DFT (PBEsol) predicts that a 2D sheet of WSSe (in-plane ε_xx = ε_yy = -1.5%) has an average nearest-neighbor distance ⟨d_NN⟩ of 2.435 Å, a thickness between the outermost atoms of 3.280 Å, a shortest Se–X distance (X in the first shell) of 2.513 Å and a longest Se–neighbour distance in the first coordination sphere of 2.513 Å.

DFT (PBE) gives monoclinic tin in C2/m, No. 12 (at 0.5 GPa) (remark: doubtful) an average nearest-neighbor distance ⟨d_NN⟩ of 3.195 Å and a smallest separation between any tin atom and another atom of 3.195 Å.

DFT (r2SCAN) gives Zr2SiGe in Pmmm (on the lattice of Ti2SiGe) an average nearest-neighbor distance ⟨d_NN⟩ of 2.627 Å and a ⟨d_NN⟩ (Zr site, 12-fold coordination) of 2.801 Å.

DFT (r2SCAN) gives orthorhombic SnSi3Ge4 in Amm2, No. 38 (ε_biax = +2.4% in the (001) plane, all other strains zero) an average nearest-neighbor distance ⟨d_NN⟩ of 2.462 Å, a shortest Ge–X distance (X in the first shell) of 2.415 Å and a longest Ge–neighbour distance in the first coordination sphere of 2.621 Å.

PBE+D3(BJ) gives tetradymite-type Sb2SeTe2 in R-3m (+1.6% biaxial strain in the (0001) plane, other dimensions held) an average nearest-neighbor distance ⟨d_NN⟩ of 3.006 Å, a shortest Se–X distance (X in the first shell) of 3.016 Å and a longest Se–neighbour distance in the first coordination sphere of 3.016 Å.

DFT (PBEsol) gives tetragonal SrZnAsF in P4/nmm, No. 129 (lattice parameters set to SrZnPF values) an average nearest-neighbor distance ⟨d_NN⟩ of 2.476 Å and a ⟨d_NN⟩ (As site, 4-fold coordination) of 2.524 Å.

DFT (PBEsol) predicts that cubic barium titanium oxide (-3.6% axial strain along [111] at fixed cross-section) has an average nearest-neighbor distance ⟨d_NN⟩ of 2.117 Å, a shortest Ti–X distance (X in the first shell) of 1.961 Å and a longest Ti–neighbour distance in the first coordination sphere of 1.961 Å.

DFT (PBE) gives orthorhombic La2YAl3O9 in Cmmm, No. 65 (ε_biax = +3.6% in the (001) plane, all other strains zero) an average nearest-neighbor distance ⟨d_NN⟩ of 2.082 Å, a shortest La–X distance (X in the first shell) of 2.732 Å and a longest La–neighbour distance in the first coordination sphere of 2.852 Å.